{"compound": "a-SiO2 surface at a coverage of 4.1 OH/nm²", "system": "loss peak (mostly the O-H stretch of hydrogen-bonded OH bonded to Si; the lower in wavenumber of 2 such) in the infrared difference spectrum (after less before, reacting groups only, field normal to the surface, 20 cm-1 line width) of the step O-H* + O-Hf(OH)3* → (O)2Hf(OH)2* + H2O (earlier: HfCl4 binds at O-H and loses Cl as HCl, then H2O replaces the grafted group's Cl with OH, releasing HCl (three times)), lateral cell size 1.5 nm²", "method": "r²SCAN+rVV10", "remark": "not checked against measurements; one small patch, and a learned potential made the glass; the product may have lower forms", "IIR lost per cell (one line of equal height) [km/mol]": 520}
{"compound": "(NH2 + H)/AlN(10-10) at full coverage (one NH2 atop each surface Al, one H atop each surface N)", "system": "loss peak (mostly the N-H stretch of NH bonded to three Al) in the infrared difference spectrum (after less before, reacting groups only, field normal to the surface, 20 cm-1 line width) of the step N-H* + N-Hf(NH2)3* → (N)2Hf(NH2)2* + NH3 (earlier: HfCl4 binds at N-H and loses Cl as HCl, then NH3 replaces the grafted group's Cl with NH2, releasing HCl (three times)), lateral cell size 0.9 nm²", "method": "r²SCAN+rVV10", "remark": "not checked against measurements; the product may have lower forms", "IIR lost per cell (one line of equal height) [km/mol]": 5.2}